CuMgZnF6 (space group P42nm), (100) surface, ending in 3 F over CuMgZn; r²SCAN; surface energy 0.64 J/m2
NiPt2 (space group I4/mmm), (1 0 1) slab, top layer a half-occupied layer of Ni, then Pt; r²SCAN; surface energy 2.08 J/m2
Cu3Sn (space group Pm-3m), (110) surface, ending in half a plane of CuSn over 2 Cu; r²SCAN; surface energy 1.01 J/m2
TmNiB4 (space group Pbam), (0 1 0) slab, top layer 2 B, then Tm; r²SCAN; surface energy 2.92 J/m2
ordered Ba0.5Ca0.5ZnGe (space group P-3m1), (0001) slab, top layer a half-occupied layer of Ba, then Ge; r²SCAN; surface energy 0.83 J/m2
iron pernitride (space group Pnnm), (1 0 1) slab, top layer N, then Fe; r²SCAN; surface energy 1.01 J/m2
HfTaC2 (space group P4/mmm), (110) surface, ending in HfTaC2 over HfTaC2; r²SCAN; surface energy 1.65 J/m2
rhombohedral double perovskite Ba2BiSbO6, (11-20) slab, top layer a half-occupied layer of O, then O; r²SCAN; surface energy 0.72 J/m2
NiPt8 (space group I4/mmm), (3 0 1) slab, top layer NiPt8, then NiPt8; r²SCAN; surface energy 1.71 J/m2
dicobalt boride (space group I4/mcm), (2 1 1) slab, top layer B, then Co; r²SCAN; surface energy 2.61 J/m2
gersdorffite (nickel arsenide sulfide) (space group P213), (2 1 0) slab, top layer 2 As, then 2 Ni; r²SCAN; surface energy 0.86 J/m2
RbSm(CO3)2 (space group C2/c), (110) surface, ending in O over Rb; r²SCAN; surface energy 0.51 J/m2
trigermanium tetranitride (space group I-43d), (1 1 0) slab, top layer a half-occupied layer of Ge, then Ge and N; r²SCAN; surface energy 1.96 J/m2
lanthanum platinum borocarbide (space group I4/mmm), (1 0 1) slab, top layer a half-occupied layer of La, then Pt; r²SCAN; surface energy 1.54 J/m2
cesium hydrogen sulfide (space group I4/m), (2 1 1) slab, top layer H, then Cs2S2, H and H; r²SCAN+rVV10; surface energy 0.27 J/m2
NiAs-type titanium monosulphide, (10-11) slab, top layer a half-occupied layer of Ti, then S; r²SCAN; surface energy 1.30 J/m2
Ag2In2SiS6 (space group Cc), (0 1 0) slab, top layer S (out of SiS4), then SiS3 (out of SiS4) and Ag; r²SCAN; surface energy 0.40 J/m2
Sr2CoTaO6 (space group Fm-3m), (1 1 1) slab, top layer a half-occupied layer of Co, then SrO3; r²SCAN+U; surface energy 1.84 J/m2
Rh3P2 (space group P-4m2), (111) surface, ending in P over Rh; r²SCAN; surface energy 1.44 J/m2
SrCuSeF (space group P4/nmm), (100) surface, ending in SrCuSeF over SrCuSeF; r²SCAN; surface energy 0.65 J/m2
Mg2CdS3 (space group Fdd2), (0 1 0) slab, top layer MgCdS2, then S; r²SCAN; surface energy 0.58 J/m2
MgBeSe2 (space group I-42d), (110) surface, ending in Se over MgBe; r²SCAN; surface energy 0.52 J/m2
BiCuSe2 (space group Pnma), (1 0 2) slab, top layer Se, then 2 Cu; r²SCAN+rVV10; surface energy 0.49 J/m2
Sc3Ag4 (space group I4/mmm), (0 0 1) slab, top layer Sc, then Ag, Ag, Sc and Ag; r²SCAN; surface energy 1.38 J/m2